Simulation summary

We ran DFT-PBEsol on a Zn$_\text{Si}$ center in GdIr$_{2}$Si$_{2}$ in #139 (substitution level 1/10) (remark: not the ground state) and found that its lattice constant a is 4.061 Å, its lattice constant c is 9.952 Å, its mean distance from the doped site to its 5 nearest neighbours is 2.490 Å and its change in volume per atom is 0.696 %.

We ran DFT-HSE06 on the (11$\bar{2}$0) surface of AgMg$_{4}$PdPt$_{2}$ in #166 (film 9.0 angstroms in thickness) and found that its work function is 4.05 eV.

When a (100) film of NbMo2Al8 (about 14 Å thick (on the ordered crystal's own axes), with Co for the outermost Al) is calculated with HISS (remark: doubtful), the work function is 4.63 eV.

We ran DFT-PBEsol on As$_{2}$KORbSc$_{2}$ in #107 (remark: without LO-TO splitting) and found that its highest zone-center phonon is 353 cm-1.